Simulation summary

post-perovskite CaPtO3(010) covered by hexagonal MoS2(0001) by r2SCAN+rVV10 with HSE06 band edges -> valence offset (film less substrate) -0.10 eV, conduction offset (film less substrate) -1.76 eV
Ge→B substitution at the Y3Ge5(0001)/Ge(111) junction interface, 1.2·10¹⁴ at./cm² by DFT-r2SCAN (remark: an idealized interface; this method failed its lab check) -> energy relative to the main interface site (in place of Ge, in the interior of Ge) 0.37 eV, energy relative to the main interface site (in place of Ge, in the sixth atomic layer of Ge) 0.20 eV, energy relative to the main interface site (in place of Ge, in the third atomic layer of Ge) 0.00 eV, energy relative to the main interface site (in place of Ge, in the second atomic layer of Ge) 0.32 eV, energy relative to the main interface site (in place of Ge, in the first atomic layer of Ge) 0.78 eV
BaSi/Si(001) contact, with interfacial Pd by DFT-r2SCAN -> interface energy 0.16 J/m²
Zn/AlGaSb2(110) contact by DFT-r2SCAN -> interface energy 0.68 J/m²
bismuth substituted for arsenic at the interface of Al0.5Ga0.5As grown on GaAs(001), 1.56·10¹⁴ at./cm² by DFT-HSE06 -> energy relative to the main interface site (in place of As, in the interior of GaAs) 0.00 eV, energy relative to the main interface site (in place of As, in the third atomic layer of GaAs) 0.00 eV, energy relative to the main interface site (in place of As, in the first atomic layer of GaAs) 0.08 eV, energy relative to the main interface site (in place of As, in the interior of Al0.5Ga0.5As) 0.16 eV
tetragonal PbTiO3(210) covered by hexagonal BeO(10-10) by r2SCAN+rVV10 with HSE06 band edges -> valence offset (film less substrate) -2.12 eV, conduction offset (film less substrate) 4.61 eV
Nb3Ge on β-Ga2O3(001) by r2SCAN with HSE06 band edges (remark: this method failed its lab check) -> electron barrier 0.07 eV, hole barrier 4.12 eV
rhombohedral Sb(0001)/CsCl-type ThTe(110) interface by r2SCAN+rVV10 -> work of separation 1.01 J/m², shortest distance across 3.22 Å, contact potential 1.84 eV
Ruddlesden-Popper Ba2ZrS4(001) covered by trigonal CdAs2O6(10-12) by r2SCAN+rVV10 with HSE06 band edges -> valence offset (film less substrate) -1.93 eV, conduction offset (film less substrate) 0.93 eV
amorphous ZrO2–largely disordered Pt3Zr interface, interfacial oxygen 2 nm⁻² by r2SCAN with HSE06 band edges (remark: a learned potential made the glass; doubtful) -> hole barrier 3.376 eV
Ir(001) on a rutile-type SiO2(100) substrate by r2SCAN+rVV10 (remark: this method failed a lab check: a work of adhesion's change between two substrates) -> work of separation 0.40 J/m², work of adhesion (at most twice the metal's surface energy) 0.40 J/m², contact angle 153 degrees
Rh on ZnTe(001) by r2SCAN with HSE06 band edges (remark: this method failed a lab check: a barrier's change between two contacts on one III–V crystal; this method failed a lab check: a barrier's change between two nitrides or other such compounds on Si or Ge) -> electron barrier 1.41 eV, hole barrier 0.55 eV
TiAl2 on GaSb(001) by DFT-r2SCAN -> interface energy 1.12 J/m²
CuAu(101) on a LaInO3(100) substrate by r2SCAN+rVV10 (remark: this method failed a lab check: a work of adhesion's change between two substrates) -> work of separation 1.19 J/m², work of adhesion (at most twice the metal's surface energy) 1.19 J/m², contact angle 99 degrees
NaCl-type NdSb(100)/cubic ZrN(100) interface by r2SCAN+rVV10 -> work of separation 1.44 J/m², shortest distance across 2.77 Å, contact potential 1.81 eV
Tb/InAlP2(001) contact by DFT-r2SCAN -> interface energy -3.13 J/m²
cubic KBr(100)/cubic GaSb(110) interface by r2SCAN+rVV10 -> work of separation 0.17 J/m², shortest distance across 2.60 Å, interface dipole -0.98 eV
cubic LaAlO3(110)/tetragonal WSi2(001) interface, which rearranged by r2SCAN+rVV10 (remark: an idealized interface; this method failed its lab check) -> inverse interface capacitance with frozen ions 0.5 m²/F, added equivalent oxide thickness with frozen ions 0.2 Å
antifluorite Be2C(111)/enargite-type Cu3PSe4(110) interface by r2SCAN+rVV10 -> work of separation 0.54 J/m², shortest distance across 2.07 Å, interface dipole -0.77 eV
GaAs/InxAl1−xAs (x = 0.25), strained to GaAs (001) by HSE06 with spin–orbit coupling -> electron barrier from the first layer into the second 0.174 eV, hole barrier from the first layer into the second 0.312 eV, calculated first layer's gap 1.304 eV, calculated second layer's gap 1.791 eV
fcc Au(111)/cubic CaO(100) interface by r2SCAN+rVV10 (remark: this method failed a lab check: work of separation) -> work of separation 0.79 J/m²
largely disordered Be3Hf on amorphous Al2O3 with 7 O/nm² between them by DFT-r2SCAN (remark: a learned potential made the glass; this method failed its lab check) -> effective work function 3.567 eV
monolayer Bi2Se3 on Os(0001) by r2SCAN+rVV10 with HSE06 band edges (remark: the sheet didn't stay whole; this method failed a lab check: a barrier's change between two contacts, against spectra) -> hole barrier 1.237 eV
ML α-In2Se3 (tetrahedral In down)/PtTe by r2SCAN+rVV10 with HSE06 band edges (remark: this method failed a lab check: a barrier's change between two contacts, against spectra) -> electron barrier 0.742 eV, hole barrier 0.795 eV